Formula & Space group & Theory & Remark & Energy of mixing from Nb5O2 and Nb5Se2 in the I4/mmm structure [meV/atom] \\
\hline
Nb10Se3O & Amm2 & MACE-MPA-0 (machine-learned potential) & doubtful: it includes the strain energy of another functional's geometry & 47.19 \\